## α-quartz SiO2 (space group P3221), Y on Si's site
r²SCAN results
remark: this charge state isn't settled
Bader charge of the Y atom (defect charge +2): 2.31 e

## triclinic ordered Hf0.5Zr0.5O2 (space group P-1), Y dopant on a Hf site, chemically ordered alloy
r²SCAN results
Bader charge of the Y atom (defect charge +1): 2.23 e
Bader charge of the Y atom (defect charge -1): 2.23 e

## bixbyite In2O3, Y dopant on an In site, substitutional on Wyckoff letter d (multiplicity 24), surrounded by 6 oxygen atoms averaging 2.19 Å away
r²SCAN results
Bader charge of the Y atom (defect charge 0): 2.24 e

## wurtzite CdSe (space group P6_3mc), Y dopant on a Cd site
r2SCAN+rVV10 results
Bader charge of the Y atom (defect charge +1): 1.95 e

## 3C-CSi, Y dopant on a C site
r²SCAN results
remark: this charge state isn't settled
Bader charge of the Y atom (defect charge +1): 1.43 e

## clean Y2O3(111) surface of the bixbyite phase, top Y atom (originally bonded to 5 O) carrying 1 HCOO (the surface has 1 H on its O atoms), 1.94 nm² supercell
r2SCAN+rVV10 results
remark: a state may be metastable
Bader charge of the Y atom: 2.23 e
total Bader charge of the ligands: -0.87 e
outward displacement of the Y atom: 0.06 Å
length of the Y atom's shortest bond to the surface: 2.16 Å
number of the Y atom's remaining bonds to the surface: 5

## cubic perovskite O3SrTi, Y dopant on a Sr site
r²SCAN results
Bader charge of the Y atom (defect charge +1): 2.28 e

## YF3(010) surface, top Y atom (originally bonded to 8 F) carrying 3 NMe2 (the surface has 3 F fewer), 1.66 nm² supercell
r2SCAN+rVV10 results
remark: a state may be metastable
Bader charge of the Y atom: 2.29 e
total Bader charge of the ligands: -2.01 e
outward displacement of the Y atom: 0.55 Å
length of the Y atom's shortest bond to the surface: 2.46 Å
number of the Y atom's remaining bonds to the surface: 6

## TeZn, Y dopant on a Zn site
r2SCAN+rVV10 results
Bader charge of the Y atom (defect charge +1): 1.82 e
Bader charge of the Y atom (defect charge -1): 1.72 e

## 3R-MoS2, Y dopant on a Mo site
r2SCAN+rVV10 results
Bader charge of the Y atom (defect charge -1): 1.76 e
Bader charge of the Y atom (defect charge -2): 1.73 e
Bader charge of the Y atom (defect charge -3): 1.70 e

## anatase O2Ti (space group I4_1/amd), Y dopant on a Ti site
r²SCAN results
remark: this charge state isn't settled
Bader charge of the Y atom (defect charge +3): 2.26 e
Bader charge of the Y atom (defect charge +2): 2.25 e
Bader charge of the Y atom (defect charge +1): 2.25 e

## zincblende Ge0.5Si0.5, Y dopant on a Ge site
r²SCAN results
Bader charge of the Y atom (defect charge 0): 1.65 e
Bader charge of the Y atom (defect charge -1): 1.66 e